First-principles data

* Sn3Ca5O (No. 140): DFT (r2SCAN) universal anisotropy factor AU 0.12
* SnRuCa2N (No. 123): DFT (r2SCAN) universal anisotropy factor AU 3.8
* BiRhY4 (No. 11): DFT (r2SCAN) universal anisotropy factor AU 1.6
* Ta2CSe2 (No. 164): r2SCAN+rVV10 universal anisotropy factor AU 4.8
* CuNiSr2N (No. 123): DFT (r2SCAN) universal anisotropy factor AU 0.80
* Ga2MoTi5 (No. 115): DFT (r2SCAN) universal anisotropy factor AU 0.20
* MnTeSe (No. 156): r2SCAN+rVV10 universal anisotropy factor AU 2.5
* In2Ti2Mg (No. 127): DFT (r2SCAN) universal anisotropy factor AU 2.8
* NbTa3Ti (No. 12): DFT (r2SCAN) universal anisotropy factor AU 0.14
* CoMo4Ta5 (No. 123): DFT (r2SCAN) universal anisotropy factor AU 0.62
* AlMnVC (No. 164): DFT (r2SCAN) universal anisotropy factor AU 0.06